First-principles data

I adatom on Ru(0001) already carrying 5.9 C2H5 species/nm², 1.02 nm² of surface per periodic cell by RPBE//rev-vdW-DF2 (remark: the same calculation in rev-vdW-DF2 missed its lab check on clean surfaces) -> adsorption energy (negative values indicate binding) -2.00 eV, ΔΔE_ads vs. clean surface (positive = weaker binding) 0.97 eV
CH3CH2I* on Mo(110) with C5H5 preadsorbed at 2.3 nm⁻², 1.75 nm² of surface per periodic cell by optB88-vdW//rev-vdW-DF2 (remark: the same calculation in rev-vdW-DF2 missed its lab check on clean surfaces) -> adsorption energy (negative values indicate binding) -1.36 eV